orthorhombic NiCo5Ta2 (space group Amm2, #38) by r²SCAN => volume per atom 11.8 A^3/atom
FeGaAlSe4 (space group I-4), gap: HSE06, wavelength: 589, thickness: 500 by r²SCAN => calculated Kane energy parameter of the lowest vertical band-to-band transition 0.01 eV
hexagonal HgPt4La (10-11) (space group P63mc, #186) by r²SCAN => specific surface energy 1.33 J/m2
ZrMo2O8 (space group P-31c), start: r²SCAN by GW (G0W0@r²SCAN) => calculated band gap 5.18 eV
tetragonal Mn4N3 (space group I4/mmm, #139) by r²SCAN => net spin moment 0.11 Bohr magnetons per atom
Mg2GeSeBrCl3 (space group P3m1) by r²SCAN => net spin moment 0.00 Bohr magnetons per atom
L21 AlTiCo2 by r²SCAN => K0 173 GPa
rhombohedral AgRb5P2 (space group R-3m, #166) by HSE => calculated band gap 1.35 eV
triclinic Zn15Mg7Tl2Te24 (010) (space group P1, #1) by r²SCAN => specific surface energy 0.33 J/m2
Fr3WAsSe3 (space group Pnma), (011) surface by r²SCAN => specific surface energy 0.16 J/m2
rhombohedral Hf2BN (01-15) (space group R-3m, #166) by r²SCAN => specific surface energy 2.40 J/m2
CdBeSiTe4 (space group I-4) by r²SCAN+rVV10 => volume per atom 29.8 A^3/atom
Ba5In2NbO10 (space group P4/mmm) by r²SCAN => net spin moment 0.00 Bohr magnetons per atom
W4Si8N16F (space group P63/mmc) by r²SCAN => crystal density 6.50 g/cm³, decomposition energy ΔEd (compound minus competing phases) 67 meV/atom, cohesive energy (E_coh) 6.18 eV per atom, DOS at EF 0.09 per eV per atom
AgRhS2 (space group R-3m) by HSE => calculated Eg (direct) 2.13 eV, bandgap calculated with spin–orbit coupling (SOC) 1.61 eV
monoclinic LuLaSiO5 (space group P21/c, #14) by r²SCAN+U, at the excited state's structure => depth of the Ce³⁺ 5d level below the conduction band minimum 0.61 eV